Calculated properties

We ran RPBE on r²SCAN geometries on Na diffusing interstitially in ZrB2 [P6/mmm] (remark: not checked against measurements; may not be converged with the cell's size) and found that its highest saddle-point energy along the Na diffusion path relative to bulk Na is 12.41 eV.